First-principles data

the reaction Al(N(CH3)2)2* + CuI* → Al(N(CH3)2)2I* + Cu* on Al/Cu-terminated η2-CuAl(001) (axes b < c < a) / rev-vdW-DF2 (remark: this method puts whole depositions too far uphill) / reaction energy E_rxn, non-interacting separate adsorbates: 0.34 eV
non-crystalline InGaZnO₄, O atom (bonded to 1 In, 1 Ga and 1 Zn; 2.48 Å from the defect) at interstitial H (charge -1; as H on metal; nearest metals In at 1.8 Å, In at 2.2 Å, Zn at 2.4 Å, Ga at 3.1 Å and Ga at 3.3 Å) / r²SCAN (remark: not checked against measurements; a learned potential made the glass; usually not the lowest form at this charge; includes a lasting rearrangement of the glass; without the cell's charged background, about 0.2 eV higher per unit of positive charge; with the core hole its sign may differ) / initial-state oxygen 1s core-electron binding energy minus its mean value in the film without defects: -0.21 eV / initial-state contribution to the O 1s binding energy shift, referenced to the same atom with no defect present: -0.07 eV
O vacancy near the interface of HfO2/SiO2 on Si(001) (model 2), 3.1 Å into the amorphous HfO2 from interface 3, the second interface of SiO2 with HfO2, at a site bonded to 3 Hf / HSE (remark: one site in one model) / M_tot (spin) for charge state 0: 0.00 Bohr magnetons / closest Hf–Hf distance across the vacancy at charge 0: 3.23 angstrom
amorphous oxide of In and Ga in the atomic ratio 1:1, Ga atom (bonded to 4 O; 3.43 Å from the defect) at an O vacancy (charge 0; the missing O was bonded to 3 In and 1 Ga; nearest metals In at 1.7 Å, In at 2.0 Å, In at 2.4 Å, Ga at 2.4 Å and Ga at 3.4 Å) / r²SCAN (remark: such values missed their lab check; a learned potential made the glass) / quadrupole interaction constant C_Q of the ⁷¹Ga nucleus: 17.3 MHz / η (EFG): 0.26
lone Mo adatom on stepped Os(0001) at the B step (triangular microfacet) / transition-state theory on r²SCAN+rVV10 (remark: this method missed its lab check on barriers) / jump rate per path over the step edge to the lower terrace at 25 °C: 2.3 s⁻¹ / jump rate per path over the step edge to the lower terrace at 100 °C: 650 s⁻¹ / jump rate per path over the step edge to the lower terrace at 250 °C: 410000 s⁻¹ / jump rate per path over the step edge to the lower terrace at 400 °C: 1.4e+07 s⁻¹
centrosymmetric tetragonal P42/nmc ZrO₂ with S on 6.25% of the anion positions, stress-free, Zr32O60S4 cell / r²SCAN+rVV10 (remark: the tetragonal cell is distorted, and is tetragonal only on average) / Bader charge of S (average): -1.15 e
amorphous HfO2 with 6.7 OH per nm², C atom (bonded to 3 H and N; one of 8 alike) of intact adsorbed Mo(NMe2)4, coverage 0.84 per nm² / PBEsol ΔSCF on r²SCAN+rVV10 geometries (remark: its lab check passed, but had no case like this; one small patch, and a learned potential made the glass; a lower magnetic state wasn't used; at best metastable, as a reacted form is lower) / C 1s binding energy (referenced to the vacuum level of the adsorbate-free surface, calibrated to one measured line): 289.91 eV
amorphous oxide of In and Zn in the atomic ratio 1:5, Zn atom (bonded to 4 O; 3.76 Å from the defect) at an O vacancy holding one H (charge +1; as H on metal; the missing O was bonded to 4 Zn; nearest metals Zn at 1.9 Å, Zn at 1.9 Å, Zn at 2.1 Å, Zn at 2.6 Å and Zn at 3.2 Å) / HSE06 on r²SCAN geometries (remark: such values missed their lab check; a learned potential made the glass) / ⁶⁷Zn C_Q: 10.3 MHz
cristobalite-like GeSe2 in I-42d, interstitial W / r²SCAN+rVV10 with HSE06 band edges (remark: a lower state may be missing) / zero-phonon line for hole capture in charge state 0: 1.24 eV / d_FC (hole capture, initial charge state 0): 0.20 eV / mean phonon energy ħω for hole capture at q = 0: 18 meV / lower-bound Huang-Rhys factor for capture of a hole by the defect with charge 0: 11.0 / classical barrier ΔE_b for non-radiative hole capture in the 0 charge state: 1.34 eV / emission FWHM at 300 K for hole capture in charge state 0: 0.24 eV
amorphous SiO2 on amorphous InGaZnO4 (model 2), O atom (bonded to 2 Si at 1.60 to 1.62 Å with an angle of 131°; 2.3 Å from the defect's centre; 3.8 Å into the amorphous SiO2 from the interface) at an O vacancy with added 2 F (charge 0; 5.3 Å into the amorphous SiO2 from the interface) in a stack / HSE06 ΔSCF (remark: atoms' shifts narrowly missed their lab check; one small model of the interface; includes this model's interface dipole) / core-level shift (CLS) of O 1s from its mean binding energy inside the pristine (defect-free) amorphous InGaZnO₄: 2.15 eV
Y adatom on Au(111) / transition-state theory on RPBE with r²SCAN+rVV10's prefactor (remark: the same calculation in r2SCAN+rVV10 missed its lab check on barriers; the prefactor is assumed, and may be tenfold off) / adatom-surface atom exchange rate per path at 25 °C: 3.4e+10 s⁻¹ / adatom-surface atom exchange rate per path at 100 °C: 8.2e+10 s⁻¹
wurtzite-type AlN substituted with magnesium on 18.8% of the cation sites and compensating nitrogen vacancies on 6.25% of the nitrogen sites, stress-free, one quasi-random Al39Mg9N45 cell, lowest unconstrained path found for polarization reversal in 48 formula units / HSE06 on r²SCAN+rVV10 geometries / computed band-gap energy (at the transition state): 2.0 eV
H-terminated Si(100)-(2×1) (one H per dimer atom), band of the Hf-N stretch of N bonded to two C and Hf (mixed with the rock of CH3 bonded to N; symmetric N-C stretch of CH3 bonded to N; 2 modes per cell) at the reacting site after the step Si-H* + HfCp(NMe2)3 → Si-Hf(C5H5)(NMe2)2* + HNMe2, 1.2 nm² cell / GGA-PBEsol (remark: not checked against measurements; the product may have lower forms) / IR intensity per cell with the field normal to the surface: 0.7 km/mol
zinc-blende InP, complex of a hydrogen interstitial defect and substitutional cadmium on the indium site (Hᵢ–Cd_In), charge 0, C3v symmetry, local vibrational mode: the 2nd highest of 3 found about its light atoms, a bend or wag of H across its bond to P, 2-fold degenerate / HSE06 at r²SCAN's lattice / harmonic mode frequency ω (64-site supercell, Brillouin zone sampled at one point): 486 cm-1
amorphous In-Ga-Zn oxide (In:Ga:Zn = 5:1:6), In atom (bonded to 6 O; 3.90 Å from the defect) at an O vacancy holding one H (charge +1; as H on metal; the missing O was bonded to 1 In and 2 Zn; nearest metals Zn at 1.9 Å, Zn at 2.0 Å, In at 2.3 Å, Zn at 2.8 Å and Zn at 3.1 Å) / r²SCAN (remark: not checked against measurements; a learned potential made the glass; includes a lasting rearrangement of the glass; without the cell's charged background, about 0.2 eV higher per unit of positive charge; with the core hole its sign may differ) / initial-state indium 1s core-electron binding energy minus its mean value in the film without defects: -0.53 eV / initial-state contribution to the In 1s binding energy shift, referenced to the same atom with no defect present: -0.14 eV
single Ca atom on freestanding 1T-HfSe₂ monolayer with one Se vacancy in the top Se layer / rev-vdW-DF2 on r²SCAN+rVV10 geometries (remark: the same calculation in r2SCAN+rVV10 missed its lab check; a site away from the opening is lower) / depth of the deepest binding site below the free-atom energy (positive if bound): 2.85 eV / ΔE at the most stable site, relative to an adatom on the defect-free sheet: 0.38 eV